Formula, Theory, Remark, Activation barrier from the adsorbed reactant [eV], Energy of the transition state relative to the gas-phase reactant [eV]
SiF4* → SiF3* + F* on Mo(321), r2SCAN+rVV10//rev-vdW-DF2, the same calculation in rev-vdW-DF2 missed its lab check; the saddle is mainly another motion than the bond's breaking, 0.09, -0.34